Simulation summary

reaction SiH* → H* + Si* on Si-terminated C49-TiSi2(021) (axes a < c < b) | optB88-vdW//rev-vdW-DF2 (remark: the same calculation in rev-vdW-DF2 missed its lab check) | activation energy from the adsorbed reactant: 0.39 eV